Mn5FeSn2 [Amm2], on the lattice of Mn5FeGe2
functional: r2SCAN+rVV10
net spin moment: 2.35 μB per atom

MoMnBa$_{2}$O$_{6}$ [Fm-3m], biaxial ε$_{∥}$ = +4.5%, (001) plane
functional: DFT-HSE06
net spin moment: 0.50 μB per atom

Cr$_{2}$SbTe [P-6m2], biaxial ε$_{∥}$ = -2.4%, (0001) plane
functional: DFT-r2SCAN
net spin moment: 1.75 μB per atom

MnK$_{6}$O$_{4}$ [P6$_{3}$mc], FM
functional: vdW-DF-C09
net spin moment: 0.45 μB per atom

Ga$_{3}$Ni$_{12}$Hf [P4/mmm]
functional: DFT-PBE
net spin moment: 0.13 μB per atom

FeMgO$_{2}$ [R-3m]
functional: DFT (LDA)
net spin moment: 1.00 μB per atom

VSi$_{4}$C$_{4}$Sn [P3m1]
functional: DFT-PBEsol
net spin moment: 0.21 μB per atom

Ni$_{9}$Fe$_{2}$Mn [Cmmm], at 6 GPa
functional: DFT-PBEsol
net spin moment: 1.19 μB per atom